Computed values

Q: What does DFT-r2SCAN give for KLiSi2O5 (space group P21) (at 300 K)?
A: The a-axis κ_ph within one 100 nm crystallite is 1.2 W m-1 K-1, the lattice thermal conductivity along the b axis within a single 100 nm grain is 3.1 W m-1 K-1 and the lattice contribution to the thermal conductivity along c within one grain of size 100 nm is 2.5 W m-1 K-1.

Q: What does r2SCAN+SOC give for Ag2CdSiTe4 (space group I-42m, no. 121) (remark: The undoped crystal's own electrons and holes change the coefficient by 10 μV/K or more up to 10¹⁸ per cm³ at 600 K and up to 10¹⁹ at 900 K, and the second set's often at heavier doping and lower temperature too. Those values, of which some even have their sign reversed, hang on the gap, and on giving electrons and holes the same relaxation time. r2SCAN usually makes a gap too narrow. HSE06 gives these bands a gap of 0.90 eV)?
A: The S (undoped, 300 K) is -561 μV K⁻¹, the S (undoped, 600 K) is -304 μV K⁻¹ and the S (undoped, 900 K) is -208 μV K⁻¹.

Q: What does DFT-r2SCAN give for NaYP2O7 (space group P21, no. 4)?
A: The largest component of the Pockels tensor is 1.60 pm/V, the maximum electro-optic figure of merit n³r is 6.33 pm/V and the maximum electro-optic figure of merit n³r/ε (ε along the field) is 0.86 pm/V.

Task: estimate the DFT-HSE06 result for the XPS Y 3d5/2 signal of Y2B5 (space group P21/c, no. 14).
Answer: binding energy below the Fermi energy 154.67 eV

Q: What does HSE06+SOC give for holes in CaMg2Bi2 (space group P-3m1)?
A: The highest power factor normalised by the relaxation time at 300 K is 3.1 ×10¹⁰ W/(m K² s), the highest power factor normalised by the relaxation time at 600 K is 10 ×10¹⁰ W/(m K² s) and the highest power factor normalised by the relaxation time at 900 K is 19 ×10¹⁰ W/(m K² s).

Q: What does r2SCAN+SOC give for CB electrons in Rb2PO3F (space group Pnma, no. 62)?
A: The absolute Seebeck coefficient S(T = 900 K) at doping level N = 1e+18 cm⁻³ is -544 μV K⁻¹, the absolute Seebeck coefficient S(T = 900 K) at doping level N = 1e+19 cm⁻³ is -348 μV K⁻¹ and the absolute Seebeck coefficient S(T = 900 K) at doping level N = 1e+20 cm⁻³ is -164 μV K⁻¹.

Task: estimate the HSE06+SOC result for mobile holes (h⁺) in Cu2ZnIn2S5 (space group Cm, no. 8).
Answer: absolute Seebeck coefficient S(T = 900 K) at doping level N = 1e+18 cm⁻³ 637 μV K⁻¹, absolute Seebeck coefficient S(T = 900 K) at doping level N = 1e+19 cm⁻³ 444 μV K⁻¹, absolute Seebeck coefficient S(T = 900 K) at doping level N = 1e+20 cm⁻³ 251 μV K⁻¹ and absolute Seebeck coefficient S(T = 900 K) at doping level N = 1e+21 cm⁻³ 107 μV K⁻¹

Task: estimate the r2SCAN+rVV10 result for Ba3MgUS6 (space group R-3c) (at 300 K).
Answer: a-axis κ_ph within one 100 nm crystallite 1.2 W m-1 K-1, lattice thermal conductivity along the b axis within a single 100 nm grain 1.2 W m-1 K-1 and lattice contribution to the thermal conductivity along c within one grain of size 100 nm 1.8 W m-1 K-1